First-principles data

Formula & Space group & System & Functional & Result \\
\hline
Cs2HgCd4SnSe8 & C2/c & temperature: 300 & Boltzmann equation in r2SCAN+rVV10 & mode-averaged phonon linewidth normalized by frequency at 300 K in r2SCAN with van der Waals corrections 8.1 % \\
Cd4Zn3Be13Te20 & P-4m2 & temperature: 300 & Boltzmann equation in r2SCAN+rVV10 & mode-averaged phonon linewidth normalized by frequency at 300 K in r2SCAN with van der Waals corrections 1.1 %; off-diagonal fraction κ_OD/κ_L at 300 K (BTE, r2SCAN) 3.61 % \\
BS (boron monosulfide) & C2/m, No. 12 & temperature: 300 & Boltzmann equation in r2SCAN+rVV10 & mode-averaged phonon linewidth normalized by frequency at 300 K in r2SCAN with van der Waals corrections 0.3 %; off-diagonal fraction κ_OD/κ_L at 300 K (BTE, r2SCAN) 0.14 % \\
copper beryllium telluride Cu2Be13Te14 & Pm, No. 6 & temperature: 300 & Boltzmann equation in r2SCAN+rVV10 & mode-averaged phonon linewidth normalized by frequency at 300 K in r2SCAN with van der Waals corrections 1.3 %; off-diagonal fraction κ_OD/κ_L at 300 K (BTE, r2SCAN) 5.00 % \\